Simulation summary

We ran B2GP-PLYP-D3(BJ)//ωB97X-D3(BJ) on the gas-phase ion-pair formation e⁻ + SiF2(OEt) → SiF2⁻ + OEt⁺ (rearranged) + e⁻ (remark: not checked against measurements) and found that its Eth (thermochemical, 0 K) is 8.94 eV. When the H⁻ + HOB(OH)B(O)OH⁺ (rearranged) ion-pair channel of gas-phase B₂(OH)₄ under electron impact (parent molecule: tetrahydroxydiboron) is calculated with CCSD(T)//ωB97X-D3(BJ) (remark: not checked against measurements), the Eth (thermochemical, 0 K) is 8.82 eV. We ran r2SCAN-D4//ωB97X-D3(BJ) on the gas-phase ion-pair formation e⁻ + Sn(allyl) → Sn⁺ + allyl⁻ + e⁻ (remark: not checked against measurements) and found that its Eth (thermochemical, 0 K) is 8.92 eV. When the gas-phase ion-pair formation e⁻ + PMe2(iPr) → PMe(iPr)⁺ + CH3⁻ + e⁻ is calculated with ωB97M-V//ωB97X-D3(BJ) (remark: not checked against measurements), the Eth (thermochemical, 0 K) is 10.36 eV. When the gas-phase electron-impact dissociative ionization e + TaF₄(OH) → TaF₃(OH)⁺ + F + 2e is calculated with r2SCAN-D4//ωB97X-D3(BJ) (remark: not checked against measurements), the Eth (thermochemical, 0 K) is 13.04 eV. When the gas-phase dissociative ionization e⁻ + B(SiH3)Cl2 → B(SiH3)Cl⁺ + Cl + 2 e⁻ is calculated with ωB97M-V//ωB97X-D3(BJ) (remark: not checked against measurements), the Eth (thermochemical, 0 K) is 11.86 eV. We ran ωB97M-V//ωB97X-D3(BJ) on dissociative electron capture by gaseous AlCl₂(NH₂) to form the AlCl₂⁻ anion and neutral NH₂ (remark: not checked against measurements) and found that its Eth (thermochemical, 0 K) is 2.21 eV. When the gas-phase ion-pair formation e⁻ + ZnMe(iBu) → ZnMe⁻ + iBu⁺ (rearranged) + e⁻ is calculated with B2GP-PLYP-D3(BJ)//ωB97X-D3(BJ) (remark: not checked against measurements), the Eth (thermochemical, 0 K) is 8.64 eV. When the gas-phase dissociative ionization e⁻ + n-C5H12 → CH3CH2CHCH2CH3⁺ + H + 2 e⁻ (parent molecule: pentane) is calculated with CCSD(T)//ωB97X-D3(BJ), the Eth (thermochemical, 0 K) is 11.33 eV. We ran B2GP-PLYP-D3(BJ)//ωB97X-D3(BJ) on the gas-phase ion-pair formation e⁻ + InMe2(OH2) → InMe2⁻ + H2O⁺ + e⁻ (remark: not checked against measurements) and found that its Eth (thermochemical, 0 K) is 11.52 eV. When the gas-phase dissociative electron attachment e⁻ + Nb(NtBu)(OH) → Nb(NtBu) + OH⁻ is calculated with B2GP-PLYP-D3(BJ)//ωB97X-D3(BJ) (remark: not checked against measurements; a ground state's spin is unsure), the Eth (thermochemical, 0 K) is 3.15 eV. We ran ωB97M-V//ωB97X-D3(BJ) on the gas-phase dissociative electron attachment e⁻ + ZnHPh → ZnH + Ph⁻ (remark: not checked against measurements) and found that its Eth (thermochemical, 0 K) is 2.41 eV. When the gas-phase electron-impact dissociative ionization NiI + e⁻ → I⁺ + Ni + 2e⁻ is calculated with CCSD(T)//ωB97X-D3(BJ) (remark: not checked against measurements; includes a large, rough spin-orbit shift), the Eth (thermochemical, 0 K) is 13.13 eV. When the gas-phase dissociative ionization e⁻ + Ru(C6H6)(chd) → Ru(chd)⁺ + C6H6 + 2 e⁻ (chd: 1,3-cyclohexadiene) is calculated with PBE0-D3(BJ)//ωB97X-D3(BJ) (remark: not checked against measurements), the Eth (thermochemical, 0 K) is 9.07 eV. We ran ωB97M-V//ωB97X-D3(BJ) on H⁻ formation from gaseous BH(CO) by electron-induced ion-pair dissociation, leaving B(CO)⁺ (remark: not checked against measurements) and found that its Eth (thermochemical, 0 K) is 12.16 eV. When F⁻ formation from gaseous ZrF₄(OH₂) by electron-induced ion-pair dissociation, leaving ZrF₃(OH₂)⁺ is calculated with PBE0-D3(BJ)//ωB97X-D3(BJ) (remark: not checked against measurements), the Eth (thermochemical, 0 K) is 9.61 eV. When the gas-phase dissociative electron attachment e⁻ + Mo(MeCp)(CO)(NO) → Mo(CO)(NO) + MeCp⁻ is calculated with r2SCAN-D4//ωB97X-D3(BJ) (remark: not checked against measurements; the double hybrid and the other functionals disagree; a ground state's spin is unsure), the Eth (thermochemical, 0 K) is 2.78 eV. We ran ωB97M-V//ωB97X-D3(BJ) on FeI(CO)₂⁻ formation by electron attachment to gas-phase FeI₂(CO)₂ with loss of a neutral iodine atom (remark: not checked against measurements; a ground state's spin is unsure; spin-contaminated) and found that its Eth (thermochemical, 0 K) is 0.10 eV. We ran B2GP-PLYP-D3(BJ)//ωB97X-D3(BJ) on the PF₃⁻ + RhH(PF₃)₃ fragmentation channel in DEA to gaseous RhH(PF₃)₄ (remark: not checked against measurements) and found that its Eth (thermochemical, 0 K) is 1.88 eV. When the gas-phase dissociative ionization e⁻ + AsH(iPr) → AsH + iPr⁺ + 2 e⁻ is calculated with CCSD(T)//ωB97X-D3(BJ) (remark: not checked against measurements), the Eth (thermochemical, 0 K) is 9.67 eV. When the gas-phase dissociative ionization e⁻ + InMe(PH3) → InMe⁺ + PH3 + 2 e⁻ is calculated with PBE0-D3(BJ)//ωB97X-D3(BJ) (remark: not checked against measurements), the Eth (thermochemical, 0 K) is 7.46 eV. When the gas-phase dissociative electron attachment e⁻ + YOF → YO⁻ + F is calculated with B2GP-PLYP-D3(BJ)//ωB97X-D3(BJ) (remark: not checked against measurements), the Eth (thermochemical, 0 K) is 4.60 eV. When the gas-phase electron-impact dissociative ionization VCl₂ + e⁻ → Cl⁺ + VCl + 2e⁻ is calculated with ωB97M-V//ωB97X-D3(BJ) (remark: not checked against measurements), the Eth (thermochemical, 0 K) is 17.72 eV. When the gas-phase dissociative ionization e⁻ + TiCl4(NMe3) → TiCl3(NMe3) + Cl⁺ + 2 e⁻ is calculated with r2SCAN-D4//ωB97X-D3(BJ) (remark: not checked against measurements), the Eth (thermochemical, 0 K) is 16.44 eV.